{"formula": "Ta(110) bonded to BeO(10−10) (wurtzite structure)", "xc": "r2SCAN+rVV10", "spacing [Å]": 2.34}
{"formula": "K(110) bonded to HfO2(−111) (baddeleyite structure)", "xc": "r2SCAN+rVV10", "spacing [Å]": 1.92}
{"formula": "Ru(0001) bonded to Zr-terminated CaZrO3(010) (orthorhombic perovskite structure)", "xc": "r2SCAN+rVV10", "spacing [Å]": 1.80}
{"formula": "Pt3Sn(111) bonded to SnO2-terminated BaSnO3(001) (cubic perovskite structure)", "xc": "r2SCAN+rVV10", "spacing [Å]": 2.18}
{"formula": "Ru(0001) bonded to SnO2-terminated BaSnO3(001) (cubic perovskite structure)", "xc": "r2SCAN+rVV10", "spacing [Å]": 2.20}
{"formula": "Ni(111) bonded to LaAlO3(10−14) (rhombohedral perovskite structure)", "xc": "r2SCAN+rVV10", "spacing [Å]": 1.58}
{"formula": "Mo(110) bonded to Ta2O5(100) (B-type pentoxide structure)", "xc": "r2SCAN+rVV10", "spacing [Å]": 1.74}
{"formula": "Nb(110) bonded to SrF2(110) (fluorite structure)", "xc": "r2SCAN+rVV10", "spacing [Å]": 2.39}